- VRh8Pt2 [P-1]: r²SCAN number of electrons in occupied 3d states per V atom 3.7, V 3d-band center vs. EF (occupied states) -2.31 eV, number of electrons in occupied 4d states per Rh atom 8.2, Rh 4d-band center vs. EF (occupied states) -3.03 eV, number of electrons in occupied 5d states per Pt atom 8.8, Pt 5d-band center vs. EF (occupied states) -4.14 eV
- La8Al2Ge (lanthanum aluminum germanide) [C2/m]: r²SCAN number of electrons in occupied 4s states per Ge atom 1.3, Ge 4s-band center vs. EF (occupied states) -8.13 eV, number of electrons in occupied 4p states per Ge atom 2.8, Ge 4p-band center vs. EF (occupied states) -2.10 eV
- C12H12CoN8O2 [P2_1/c]: r2SCAN+rVV10 number of electrons in occupied 3d states per Co atom 7.3, centroid of the occupied Co 3d PDOS (E_VBM = 0) -1.90 eV, number of electrons in occupied 2p states per C atom 2.6, centroid of the occupied C 2p PDOS (E_VBM = 0) -5.80 eV, number of electrons in occupied 2p states per O atom 4.6, centroid of the occupied O 2p PDOS (E_VBM = 0) -4.86 eV
- VGe2 (vanadium germanide) [I4/mcm]: r²SCAN number of electrons in occupied 3d states per V atom 4.0, V 3d-band center vs. EF (occupied states) -1.65 eV, number of electrons in occupied 4s states per Ge atom 1.5, Ge 4s-band center vs. EF (occupied states) -8.04 eV, number of electrons in occupied 4p states per Ge atom 2.6, Ge 4p-band center vs. EF (occupied states) -3.15 eV
- Pd2SnTe3 (palladium tin telluride) [P-3m1]: r2SCAN+rVV10 number of electrons in occupied 4d states per Pd atom 9.2, Pd 4d-band center vs. EF (occupied states) -3.73 eV, number of electrons in occupied 5s states per Sn atom 1.7, Sn 5s-band center vs. EF (occupied states) -6.91 eV, number of electrons in occupied 5p states per Sn atom 2.2, Sn 5p-band center vs. EF (occupied states) -3.34 eV
- BaAgRhF6 (barium silver rhodium fluoride) [P312]: r²SCAN number of electrons in occupied 2p states per F atom 5.7, centroid of the occupied F 2p PDOS (E_VBM = 0) -4.31 eV
- intermetallic Ti2WFe [P4/mmm]: r²SCAN number of electrons in occupied 3d states per Ti atom 2.9, Ti 3d-band center vs. EF (occupied states) -1.62 eV, number of electrons in occupied 5d states per W atom 5.2, W 5d-band center vs. EF (occupied states) -1.87 eV, number of electrons in occupied 3d states per Fe atom 6.8, Fe 3d-band center vs. EF (occupied states) -1.96 eV
- NaAg2TcCl8 (sodium silver technetium chloride) [P2/m]: r2SCAN+rVV10 number of electrons in occupied 4d states per Ag atom 9.7, Ag 4d-band center vs. EF (occupied states) -2.78 eV, number of electrons in occupied 4d states per Tc atom 5.1, Tc 4d-band center vs. EF (occupied states) -3.58 eV, number of electrons in occupied 3p states per Cl atom 5.4, Cl 3p-band center vs. EF (occupied states) -2.94 eV
- ordered Sr0.25Ca0.75Ge0.25Si0.75 [Pmm2]: r²SCAN number of electrons in occupied 4s states per Ge atom 1.5, Ge 4s-band center vs. EF (occupied states) -8.74 eV, number of electrons in occupied 4p states per Ge atom 3.6, Ge 4p-band center vs. EF (occupied states) -2.67 eV, number of electrons in occupied 3p states per Si atom 3.6, Si 3p-band center vs. EF (occupied states) -2.74 eV
- Y2Rh2Ir3B4 (yttrium rhodium iridium boride) [Fmmm]: r²SCAN number of electrons in occupied 2p states per B atom 2.5, B 2p-band center vs. EF (occupied states) -4.86 eV
- Cs4LaI7 (cesium lanthanum iodide) [C2/m]: r2SCAN+rVV10 number of electrons in occupied 5p states per Cs atom 6.0, centroid of the occupied Cs 5p PDOS (E_VBM = 0) -7.44 eV, number of electrons in occupied 5d states per La atom 1.8, number of electrons in occupied 4f states per La atom 0.2, centroid of the occupied La 4f PDOS (E_VBM = 0) -1.13 eV, number of electrons in occupied 5p states per I atom 5.6
- (H3O)2SnCl6·8H2O [P2_1/c]: r2SCAN+rVV10 number of electrons in occupied 5s states per Sn atom 1.0, centroid of the occupied Sn 5s PDOS (E_VBM = 0) -7.63 eV, number of electrons in occupied 5p states per Sn atom 1.1, centroid of the occupied Sn 5p PDOS (E_VBM = 0) -2.90 eV, number of electrons in occupied 2p states per O atom 5.0, centroid of the occupied O 2p PDOS (E_VBM = 0) -3.87 eV
- NiP (nickel phosphide) [Cmc2_1]: r²SCAN number of electrons in occupied 3d states per Ni atom 8.8, Ni 3d-band center vs. EF (occupied states) -2.96 eV, number of electrons in occupied 3p states per P atom 3.6, P 3p-band center vs. EF (occupied states) -5.16 eV
- BaRhNbO6 (barium rhodium niobium oxide) [C2]: r²SCAN number of electrons in occupied 5p states per Ba atom 5.9, centroid of the occupied Ba 5p PDOS (E_VBM = 0) -10.67 eV, number of electrons in occupied 4d states per Rh atom 6.7, centroid of the occupied Rh 4d PDOS (E_VBM = 0) -4.01 eV, number of electrons in occupied 4d states per Nb atom 2.5, centroid of the occupied Nb 4d PDOS (E_VBM = 0) -4.04 eV
- HfZrCSb [P-6m2]: r²SCAN number of electrons in occupied 5d states per Hf atom 3.0, number of electrons in occupied 4d states per Zr atom 3.0, Zr 4d-band center vs. EF (occupied states) -2.84 eV, number of electrons in occupied 2p states per C atom 3.3, C 2p-band center vs. EF (occupied states) -3.52 eV, number of electrons in occupied 5s states per Sb atom 1.6
- ScRhZn [P-62m]: r²SCAN number of electrons in occupied 3d states per Sc atom 1.9, Sc 3d-band center vs. EF (occupied states) -2.32 eV, number of electrons in occupied 4d states per Rh atom 8.6, Rh 4d-band center vs. EF (occupied states) -2.65 eV, number of electrons in occupied 3d states per Zn atom 10, Zn 3d-band center vs. EF (occupied states) -7.41 eV
- Sr2Ni3GaGe4 (strontium nickel gallium germanide) [P-4m2]: r²SCAN number of electrons in occupied 4s states per Ge atom 1.5, Ge 4s-band center vs. EF (occupied states) -8.71 eV, number of electrons in occupied 4p states per Ge atom 3.2, Ge 4p-band center vs. EF (occupied states) -3.06 eV
- Ba6AgBi2I3 (barium silver bismuth iodide) [C2/m]: r2SCAN+rVV10 number of electrons in occupied 5p states per Ba atom 6.0, Ba 5p-band center vs. EF (occupied states) -14.76 eV, number of electrons in occupied 4d states per Ag atom 9.9, Ag 4d-band center vs. EF (occupied states) -5.09 eV, number of electrons in occupied 6s states per Bi atom 1.8, Bi 6s-band center vs. EF (occupied states) -10.31 eV
- Rh7Te (rhodium telluride) [Fm-3m]: r²SCAN number of electrons in occupied 4d states per Rh atom 8.2, Rh 4d-band center vs. EF (occupied states) -2.91 eV, number of electrons in occupied 5s states per Te atom 1.7, Te 5s-band center vs. EF (occupied states) -13.23 eV, number of electrons in occupied 5p states per Te atom 3.5, Te 5p-band center vs. EF (occupied states) -6.58 eV
- CaAgF6 (calcium silver fluoride) [C2/m]: r²SCAN number of electrons in occupied 4d states per Ag atom 8.6, centroid of the occupied Ag 4d PDOS (E_VBM = 0) -4.76 eV, number of electrons in occupied 2p states per F atom 5.6, centroid of the occupied F 2p PDOS (E_VBM = 0) -2.45 eV
- intermetallic CaCd4 [Immm]: r²SCAN number of electrons in occupied 4d states per Cd atom 10, Cd 4d-band center vs. EF (occupied states) -9.18 eV
- Pd6GaAs (palladium gallium arsenide) [P4/mmm]: r²SCAN number of electrons in occupied 4d states per Pd atom 9.3, Pd 4d-band center vs. EF (occupied states) -2.82 eV, number of electrons in occupied 4s states per Ga atom 1.2, Ga 4s-band center vs. EF (occupied states) -6.53 eV, number of electrons in occupied 4p states per Ga atom 1.9, Ga 4p-band center vs. EF (occupied states) -3.96 eV
- Li2U3O7(PO4)2 [I4_1/amd]: r²SCAN number of electrons in occupied 6d states per U atom 1.7, centroid of the occupied U 6d PDOS (E_VBM = 0) -3.08 eV, number of electrons in occupied 5f states per U atom 2.6, centroid of the occupied U 5f PDOS (E_VBM = 0) -1.54 eV, number of electrons in occupied 3p states per P atom 1.0, centroid of the occupied P 3p PDOS (E_VBM = 0) -5.04 eV
- intermetallic CoRh14Pt [Amm2]: r²SCAN number of electrons in occupied 3d states per Co atom 7.5, Co 3d-band center vs. EF (occupied states) -2.90 eV, number of electrons in occupied 4d states per Rh atom 8.1, Rh 4d-band center vs. EF (occupied states) -3.12 eV, number of electrons in occupied 5d states per Pt atom 8.8, Pt 5d-band center vs. EF (occupied states) -4.09 eV